Simulation summary

| formula | symmetry | case | functional | remark | electronic DOS in a window of about ±0.4 eV centered on the Fermi energy [states/eV per atom] | maximum atom-resolved spin moment [μ_B] | energy relative to the solution obtained from ferromagnetic initial spins [meV per V atom] |
|---|---|---|---|---|---|---|---|
| HfVN2 | P4/mmm | spins alternating (100) planes | DFT (PBEsol) | doubtful | 0.564 | 1.344 | -32.75 |